| formula | symmetry | functional | result |
|---|---|---|---|
| K3Ra2AmO6 | C2/m | r2SCAN | magnetisation 0.19 T |
| V3OF11 | P1 | r²SCAN+U+rVV10 | magnetisation 0.064 T |
| CaNiPd | Imma | r2SCAN | magnetisation 0.057 T; spin polarisation at Fermi level -14 % |
| CsEuFeO3 | Cmcm | r²SCAN+U | magnetisation 0.20 T; spin polarisation at Fermi level 100 % |